Simulation summary

crystal; system; method; remark; electric quadrupole coupling constant C_Q of the O-17 nucleus [MHz]; η_Q
non-crystalline Ga-Zn oxide of metal composition Ga:Zn = 2:1; "O atom (neighbours Ga at 1.81 Å (which has 4 O), Ga at 1.87 Å (4 O), Zn at 2.05 Å (5 O); 3.09 Å from the defect) at an O vacancy holding one H (charge +1; as H on metal; the missing O was bonded to 3 Ga; nearest metals Ga at 1.7 Å, Ga at 2.1 Å, Ga at 3.0 Å, Ga at 3.0 Å and Zn at 3.1 Å)"; LAK on r²SCAN geometries; "such values missed their lab check; a learned potential made the glass"; 4.85; 0.58